First-principles data

triclinic Ti₂ON₂ (P1) by r2SCAN -> Ti 3d PDOS per atom integrated over occupied states 2.1, Ti 3d-band center vs. VBM (occupied states) -3.23 eV, O 2p PDOS per atom integrated over occupied states 4.9, O 2p-band center vs. VBM (occupied states) -3.97 eV, N 2p PDOS per atom integrated over occupied states 4.1, N 2p-band center vs. VBM (occupied states) -2.49 eV
tetragonal Ti₂RhAu (P4/mmm) by r2SCAN -> Ti 3d PDOS per atom integrated over occupied states 2.8, centroid of the occupied Ti 3d PDOS (E_F = 0) -2.00 eV, Rh 4d PDOS per atom integrated over occupied states 8.3, centroid of the occupied Rh 4d PDOS (E_F = 0) -3.32 eV, Au 5d PDOS per atom integrated over occupied states 9.6, centroid of the occupied Au 5d PDOS (E_F = 0) -5.35 eV
tetragonal Ca₂MnIr₄Ga₃ (P4̄m2) by r2SCAN -> Mn 3d PDOS per atom integrated over occupied states 5.5, centroid of the occupied Mn 3d PDOS (E_F = 0) -2.70 eV, Ir 5d PDOS per atom integrated over occupied states 8.3, centroid of the occupied Ir 5d PDOS (E_F = 0) -2.30 eV, Ga 4s PDOS per atom integrated over occupied states 1.3, centroid of the occupied Ga 4s PDOS (E_F = 0) -6.95 eV
orthorhombic La₄Rh₃Cu (Pmm2) by r2SCAN -> La 5d PDOS per atom integrated over occupied states 2.1, centroid of the occupied La 5d PDOS (E_F = 0) -2.18 eV, La 4f PDOS per atom integrated over occupied states 0.2, centroid of the occupied La 4f PDOS (E_F = 0) -1.87 eV, Rh 4d PDOS per atom integrated over occupied states 8.4, centroid of the occupied Rh 4d PDOS (E_F = 0) -2.27 eV
tetragonal Sc₃Os₂Al (P4/mmm) by r2SCAN -> Sc 3d PDOS per atom integrated over occupied states 1.9, centroid of the occupied Sc 3d PDOS (E_F = 0) -1.91 eV, Os 5d PDOS per atom integrated over occupied states 7.2, centroid of the occupied Os 5d PDOS (E_F = 0) -1.87 eV, Al 3p PDOS per atom integrated over occupied states 2.5, centroid of the occupied Al 3p PDOS (E_F = 0) -2.20 eV
orthorhombic LiPr₄Ge₄ (Pnma) by r2SCAN -> Pr 5d PDOS per atom integrated over occupied states 2.1, centroid of the occupied Pr 5d PDOS (E_F = 0) -2.02 eV, Ge 4s PDOS per atom integrated over occupied states 1.4, centroid of the occupied Ge 4s PDOS (E_F = 0) -8.19 eV, Ge 4p PDOS per atom integrated over occupied states 3.0, centroid of the occupied Ge 4p PDOS (E_F = 0) -2.04 eV
rhombohedral Rh₃S₈ (R3̄) by r2SCAN -> Rh 4d PDOS per atom integrated over occupied states 7.9, centroid of the occupied Rh 4d PDOS (E_F = 0) -3.87 eV, S 3p PDOS per atom integrated over occupied states 4.2, centroid of the occupied S 3p PDOS (E_F = 0) -5.29 eV
TcBe8Al3 (P3m1) by r2SCAN -> Tc 4d PDOS per atom integrated over occupied states 6.3, centroid of the occupied Tc 4d PDOS (E_F = 0) -2.60 eV, Al 3p PDOS per atom integrated over occupied states 1.7, centroid of the occupied Al 3p PDOS (E_F = 0) -5.08 eV
monoclinic C₁₀H₁₁F₃O₂S (P2₁) by r2SCAN+rVV10 -> C 2p PDOS per atom integrated over occupied states 2.7, C 2p-band center vs. VBM (occupied states) -4.96 eV, H 1s PDOS per atom integrated over occupied states 0.7, H 1s-band center vs. VBM (occupied states) -5.50 eV, O 2p PDOS per atom integrated over occupied states 4.8, O 2p-band center vs. VBM (occupied states) -3.45 eV
tetragonal Li₁₄MgSi₄ (I4̄2d) by r2SCAN -> Si 3p PDOS per atom integrated over occupied states 4.3, Si 3p-band center vs. VBM (occupied states) -1.43 eV
orthorhombic CaMgNi₂In₄ (Amm2) by r2SCAN -> Ni 3d PDOS per atom integrated over occupied states 9.0, centroid of the occupied Ni 3d PDOS (E_F = 0) -1.57 eV, In 5s PDOS per atom integrated over occupied states 1.2, centroid of the occupied In 5s PDOS (E_F = 0) -5.79 eV, In 5p PDOS per atom integrated over occupied states 2.5, centroid of the occupied In 5p PDOS (E_F = 0) -2.98 eV
monoclinic LiCaTiF₆ (Cc) by r2SCAN+U -> Ti 3d PDOS per atom integrated over occupied states 1.9, Ti 3d-band center vs. VBM (occupied states) -3.69 eV, F 2p PDOS per atom integrated over occupied states 5.7, F 2p-band center vs. VBM (occupied states) -5.72 eV
tetragonal Ta₂W₂Ru (I4/mmm) by r2SCAN -> Ta 5d PDOS per atom integrated over occupied states 3.8, centroid of the occupied Ta 5d PDOS (E_F = 0) -3.37 eV, W 5d PDOS per atom integrated over occupied states 5.0, centroid of the occupied W 5d PDOS (E_F = 0) -3.12 eV, Ru 4d PDOS per atom integrated over occupied states 7.3, centroid of the occupied Ru 4d PDOS (E_F = 0) -3.70 eV
tetragonal Nb₄Ru₅In (P4/mmm) by r2SCAN -> In 5p PDOS per atom integrated over occupied states 2.1, centroid of the occupied In 5p PDOS (E_F = 0) -4.16 eV
orthorhombic Sc₄PdC₂ (Cmcm) by r2SCAN -> Sc 3d PDOS per atom integrated over occupied states 1.7, centroid of the occupied Sc 3d PDOS (E_F = 0) -2.17 eV, Pd 4d PDOS per atom integrated over occupied states 9.3, centroid of the occupied Pd 4d PDOS (E_F = 0) -3.67 eV, C 2p PDOS per atom integrated over occupied states 3.5, centroid of the occupied C 2p PDOS (E_F = 0) -2.07 eV
Gd5Ir2 (C2/c) by r2SCAN -> Gd 5d PDOS per atom integrated over occupied states 2.1, centroid of the occupied Gd 5d PDOS (E_F = 0) -1.96 eV, Gd 4f PDOS per atom integrated over occupied states 7.0, centroid of the occupied Gd 4f PDOS (E_F = 0) -5.38 eV, Ir 5d PDOS per atom integrated over occupied states 8.0, centroid of the occupied Ir 5d PDOS (E_F = 0) -2.78 eV